When Tl2CePuS4 (P2/m, #10) is calculated with r²SCAN+rVV10, the computed band-gap energy is 0.34 eV. We ran DFT (r2SCAN) on orthorhombic molybdenum nickel boride and found that its optical reflectivity R at 450 nm is 52 %, its optical reflectivity R at 550 nm is 56 %, its optical reflectivity R at 633 nm is 56 % and its optical reflectivity R at 650 nm is 57 %. We ran DFT (r2SCAN) on YPtAu2 (Cmcm, #63) and found that its optical reflectivity R at 450 nm is 55 %, its optical reflectivity R at 550 nm is 54 %, its optical reflectivity R at 633 nm is 53 % and its optical reflectivity R at 650 nm is 53 %. When BaCoRhP2 (I-4m2) is calculated with r²SCAN + SOC, the anisotropy constant K is -0.22 MJ/m³ and the E_MAE is -0.13 meV per magnetic atom.